Simulation summary

Formula, System, Method, Remark, Result
Ru(0001) (clean surface), "reaction HfCp2Me2 → C12H15Hf* + H* (by C-H scission; HfCp2Me2 = bis(cyclopentadienyl)dimethylhafnium), 1.01 nm² cell", optB88-vdW//r2SCAN+rVV10, not checked against measurements, energy change of reaction from isolated reactants to adsorbed products -1.79 eV
a-InGaZnO (In:Ga:Zn = 1:3:6), "Ga atom (neighbours O at 1.79, 1.83, 1.84 and 1.91 Å; nearest metal Ga at 3.03 Å), defect-free, quenched sample 3", r2SCAN ΔSCF, not checked against measurements; a learned potential made the glass, Ga 2p binding energy relative to the average for gallium in the defect-free film -0.13 eV
gas-phase dissociative electron attachment e⁻ + Ti(NHMe)(OMe)3 → Ti(OMe)3⁻ + NHMe, -, r2SCAN-D4//ωB97X-D3(BJ), not checked against measurements, thermochemical onset at 0 K 3.26 eV
Al at the Σ9 (221)[1-10] symmetric tilt grain boundary in fcc Ir, one solute atom per 0.89 nm², r²SCAN, this method missed its lab check, solute segregation energy to the lowest-energy site from a substitutional site in bulk Ir (negative if bound) -0.15 eV
isolated neutral Zr–In diatomic system, "lowest electronic state found, classical scattering by the repulsive part of the potential, by centre-of-mass energy", scalar-relativistic MP2, "not checked against measurements; less sure, as one determinant describes the pair poorly", σm at 100 eV 5.25 Å²
vacuum-separated Hf0.5Zr0.5O2 (100) slab containing 8 cation planes and constructed from the non-centrosymmetric orthorhombic structure (space group Pca2_1), "polar axis c, Hf and Zr in alternate planes, with 2 × (O replaced by 2 F) on each face per 26 Å² cell", r2SCAN+rVV10, not checked against measurements, mean cation Bader charge QB in cation layer 7 from the positively polarised surface 2.67 e; mean cation Bader charge QB in cation layer 8 from the positively polarised surface 2.76 e
rock salt-type ZnO:Ca (8.33% of cations), "stress-free, one quasi-random Zn44Ca4O48 cell", GGA-PBEsol, the same calculation in r2SCAN+rVV10 missed its lab check, total energy relative to the wurtzite structure 178.1 meV per formula unit
adsorbate-free IrO2(110), "etch step CH3Cl(g) → CH3 (on 1 Ir) + Cl (on 1 Ir) (CH3Cl breaking its C-Cl bond), 1.20 nm² cell", RPBE//r2SCAN+rVV10, not checked against measurements; its electronic state is in doubt, reaction energy relative to the separated reactants -1.46 eV